Computed values

Crystal & Case & Method & Remark & Result \\
\hline
unsupported 8-cation-layer ZrO2 (-101) slab cleaved from the monoclinic P21/c phase & clean surface, 1×2 supercell & r2SCAN+rVV10 & not checked against measurements & effective coordination number in cation layer 1 (counted from the surface, mean of both faces) 4.8; effective coordination number in cation layer 2 (counted from the surface, mean of both faces) 6.8; effective coordination number in cation layer 3 (counted from the surface, mean of both faces) 6.9; effective coordination number in cation layer 4 (counted from the surface, mean of both faces) 6.8 \\
a free-standing (101) film of 8 cation layers cut from polar orthorhombic (Pca21) Hf0.5Zr0.5O2 & polar axis c, Hf and Zr in alternate planes, with 1 × (F⁻ added on the positive face and O replaced by F on the negative face) per 37 Å² cell & r2SCAN+rVV10 & not checked against measurements & effective coordination number in cation layer 1 (counted from the polarization's positive face) 5.1; effective coordination number in cation layer 2 (counted from the polarization's positive face) 6.6; effective coordination number in cation layer 3 (counted from the polarization's positive face) 6.8; effective coordination number in cation layer 4 (counted from the polarization's positive face) 6.7; effective coordination number in cation layer 5 (counted from the polarization's positive face) 6.7; effective coordination number in cation layer 6 (counted from the polarization's positive face) 6.8 \\
freestanding (010)-oriented nonpolar Pbcn HfO2 thin film with a thickness of 4 cation layers & 4.9 x 5.7 x 5.2 Å reference cell for hkl, uncovered surfaces & r2SCAN+rVV10 & not checked against measurements & effective coordination number in cation layer 1 (counted from the surface, mean of both faces) 4.8; effective coordination number in cation layer 2 (counted from the surface, mean of both faces) 5.8 \\